First-principles data

- YRhAu2 (I-4m2), (100) surface, 10.4 Å film: PET-MAD-S 1.6 (machine-learned potential) γ_surf 1.37 J m-2
- (0 0 1) Pd₈Al surface (I4/mmm, #139), thickness t = 3.9 Å: SG4 (remark: doubtful: it includes the strain energy of another functional's geometry) γ_surf 1.98 J m-2
- BaZnInGa2 (Imm2), (100) surface, 11.3 Å film: r2SCAN+SOC γ_surf 0.74 J m-2
- (1 0 0) HfGeO₄ surface (P4̄2₁m, #113), thickness t = 9.2 Å: HSE06 hybrid DFT γ_surf 1.01 J m-2